TlAgScCl6 (No. 5) by r2SCAN+rVV10 => thallium 6s occupation number per atom 1.9, occupied Tl 6s band center relative to the valence band maximum -2.93 eV, thallium 6p occupation number per atom 0.7, silver 4d occupation number per atom 9.5, occupied Ag 4d band center relative to the valence band maximum -3.11 eV, scandium 3d occupation number per atom 1.5
Ba6Mg15In8 (No. 225) by r2SCAN => formation energy -0.24 eV per atom
BaCo2Sn2O7 (No. 12) by r2SCAN+U => mean Bader effective charge Q_B of Ba 1.59 e, mean Bader effective charge Q_B of Co 1.38 e, mean Bader effective charge Q_B of Sn 2.58 e, mean Bader effective charge Q_B of O -1.36 e
CeFeSi-type TbTiGe by r2SCAN => elastic tensor component C11 147 GPa, elastic tensor component C12 83.8 GPa, elastic tensor component C13 46.3 GPa, elastic tensor component C33 176 GPa, elastic tensor component C44 57.6 GPa, elastic tensor component C66 95.5 GPa